Computed values

| formula | space group | method | result |
|---|---|---|---|
| TlSbSeS | P21/m, monoclinic | vdW-DF3-opt2 | density 6.57 g/cm³; energy above competing phases 18 meV/atom |
| BiIr2O7 | P4122, tetragonal | r2SCAN+rVV10 | volume 12.7 Å³ per atom |